DFT results

When rhombohedral ferric fluoride is calculated with r2SCAN, the net spin moment is 0.00 Bohr magnetons per atom.
We ran r2SCAN on Sr₂PtCu in P2₁/m and found that its net spin moment is 0.00 Bohr magnetons per atom.
We ran r2SCAN on Ni₂Pd in Immm and found that its net spin moment is 0.65 Bohr magnetons per atom.
We ran optB86b-vdW on Zr₂PTe₂ in R3̄m and found that its net spin moment is 0.00 Bohr magnetons per atom.
When Rb₃O in P6₃/mcm is calculated with r2SCAN, the net spin moment is 0.00 Bohr magnetons per atom.
We ran r2SCAN on Hf₃ZrO₈ in I4̄2m and found that its net spin moment is 0.00 Bohr magnetons per atom.
We ran HSEsol on Ca₃MgTe₄ in Cmmm and found that its net spin moment is 0.00 Bohr magnetons per atom.
When cobalt(II) antimonate in P4₂/mnm is calculated with r2SCAN, the net spin moment is 0.00 Bohr magnetons per atom.
When Sc₂WO₆ in P321 is calculated with r2SCAN, the net spin moment is 0.00 Bohr magnetons per atom.
When HgBe₃Te₄ in P4̄3m is calculated with r2SCAN, the net spin moment is 0.00 Bohr magnetons per atom.
When BaCaGa₄O₈ in Imm2 is calculated with r2SCAN, the net spin moment is 0.00 Bohr magnetons per atom.
We ran r2SCAN+rVV10 on Sc₅SbSe₄ in R3̄m and found that its net spin moment is 0.00 Bohr magnetons per atom.